Calculated properties

Al3Cu3Ni (R3m, rhombohedral) by DFT (PBEsol) => lowest optical phonon at the zone centre (negative if imaginary) 63.62 cm⁻¹
Cu2Ag2Co (I4/mmm, tetragonal), (101)-oriented surface, 8.1 Å film by DFT (PBEsol) => work function 4.52 eV